Crystal & Space group & Functional & B0 [GPa] \\
\hline
LiBaBi & P-62m & PBE+D3(BJ) & 29 \\